First-principles data

the reaction Ru(cymene)(chd)* → Ru(cyclo[C(CH(CH3)2)CHCHC(CH2)CHCH])(chd)* + H* on Ru(0001) precovered with 5.0 O per nm², 1.59 nm² cell, chd: 1,3-cyclohexadiene, cymene: p-cymene; harmonic transition-state theory on RPBE//rev-vdW-DF2 (remark: may be too fast, as any rise to the separated fragments isn't counted; the reactant is unbound in this method, so this means little); log10 k_fwd (s⁻¹) at 200 °C -0.1; log10 k_fwd (s⁻¹) at 300 °C 2.1; log10 k_fwd (s⁻¹) at 400 °C 3.7